{"compound": "PtAl₂", "space_group": "No. 225", "system": "Pt_Al defect", "method": "RPBE + dilute-defect thermodynamics", "remark": "not checked against measurements", "effective formation energy at low temperature (stoichiometric crystal) [eV]": 2.39}